Simulation summary

According to the RPA on two polymorphs, antifluorite Li2O has a RPA correction to ΔE relative to the starting polymorph of 0.0 meV/atom and an energy above the starting polymorph (RPA) of 0.0 meV/atom. At the the RPA on two polymorphs level, ZnAl2Se4 (space group I-4) shows a RPA correction to ΔE relative to the starting polymorph of 0.0 meV/atom and an energy above the starting polymorph (RPA) of 0.0 meV/atom. According to the RPA on two polymorphs, ramsdellite TiO2 has a RPA correction to ΔE relative to the starting polymorph of 0.0 meV/atom and an energy above the starting polymorph (RPA) of 0.0 meV/atom. According to the RPA on two polymorphs, Mg3MoN4 (space group Pmn21) has a RPA correction to ΔE relative to the starting polymorph of 0.0 meV/atom, an energy above the starting polymorph (RPA) of 0.0 meV/atom and a decrease in energy relative to the starting polymorph on applying the RPA of 0.0 meV/atom. According to the RPA on two polymorphs, clinoenstatite (MgSiO3) (space group P21/c) has a RPA correction to ΔE relative to the starting polymorph of 0.0 meV/atom, an energy above the starting polymorph (RPA) of 0.0 meV/atom and a decrease in energy relative to the starting polymorph on applying the RPA of 0.0 meV/atom. According to the RPA on two polymorphs, rock-salt BaO (space group Fm-3m) has a RPA correction to ΔE relative to the starting polymorph of 0.0 meV/atom and an energy above the starting polymorph (RPA) of 0.0 meV/atom. According to the RPA on two polymorphs, BiNbO4 (space group Pnna) has a RPA correction to ΔE relative to the starting polymorph of 0.0 meV/atom and an energy above the starting polymorph (RPA) of 0.0 meV/atom.